DFT results

r2SCAN on r2SCAN+rVV10 geometries gives a freestanding (101)-oriented tetragonal HfO₂ (P42/nmc) thin film with a thickness of 6 cation layers (indexed on a 3.6 × 3.6 × 5.2 Å cell, with 2 H2O taken up on each face, doped with 2 N for O and 1 O vacancy per 45 Å² cell, dopants in the middle layers) (remark: not checked against measurements; sensitive to the arrangement of H; its sign can depend on which middle layer the dopants took) a ΔE_vac(doped) − ΔE_vac(undoped), both taken as the originally higher-E_vac face minus the originally lower one of 0.49 eV.